r2SCAN run on Sc3OsC4 (C2/m) finished: bulk modulus B0 = 202 GPa
r2SCAN run on c-BN finished: bulk modulus B0 = 392 GPa; vs experimental value: bulk modulus = 400 GPa (zinc blende, 300 K, adiabatic, derived from elastic constants)
r2SCAN+U run on CrO8P2Sb (#11) finished: bulk modulus B0 = 62 GPa
r2SCAN run on Y3ScAs4 (Cmmm) finished: bulk modulus B0 = 83 GPa
r2SCAN run on intermetallic VCrRuAl (#216) finished: bulk modulus B0 = 185 GPa
r2SCAN run on ordered W0.5Mo0.5Pd2 (#123) finished: bulk modulus B0 = 222 GPa
r2SCAN+rVV10 run on cesium lithium protactinium telluride Cs2Li2PaTe4 (#12) finished: bulk modulus B0 = 25 GPa
r2SCAN run on Hf2Co3Sn2 (R3m) finished: bulk modulus B0 = 147 GPa
r2SCAN run on magnesium iridium palladium silicide Mg2Ir3PdSi4 (#115) finished: bulk modulus B0 = 170 GPa
r2SCAN+rVV10 run on SrSnOTe (Pnma) finished: bulk modulus B0 = 32 GPa
r2SCAN run on intermetallic SrAg4Al6 (#187) finished: bulk modulus B0 = 82 GPa
r2SCAN run on cubic perovskite BaGeO3 finished: bulk modulus B0 = 170 GPa
r2SCAN run on erbium ruthenium germanide Er3Ru2Ge3 (#63) finished: bulk modulus B0 = 115 GPa
r2SCAN run on intermetallic Ca2LaGa4 (#71) finished: bulk modulus B0 = 51 GPa
r2SCAN run on intermetallic DyNiSn (#189) finished: bulk modulus B0 = 104 GPa
r2SCAN run on intermetallic Ru2PdAl3 (#123) finished: bulk modulus B0 = 200 GPa